Task: estimate the r2SCAN meta-GGA result for tetragonal zirconium platinum gallium phosphide (Zr₂Pt₂GaP) (I4̄2d) (remark: doubtful).
Answer: electron band mass 0.86 m_e

Q: What does DFT (PBEsol) give for hexagonal intermetallic TiAuAl (P6̄m2)?
A: The average DOS within approximately ±0.2 eV of the Fermi level is 0.810 states/eV per atom, the average Fermi velocity is 2.991 10⁵ m/s, the G_H is 66.68 GPa, the Young's modulus (Voigt–Reuss–Hill average) is 172.9 GPa, the elastic stiffness coefficient c11 is 261.2 GPa and the elastic stiffness coefficient c12 is 126.8 GPa.

Task: estimate the M06 result for rhombohedral GaAl₃InCuO₈ (R3m) (ε_biax = -0.5% in the (0001) plane).
Answer: theoretical direct gap E_g,dir 2.241 eV

Q: What does r2SCAN+SOC give for orthorhombic calcium magnesium tin germanide (Ca₂Mg₂SnGe) (Imma)?
A: The mean atomic volume is 26 Å^3/atom.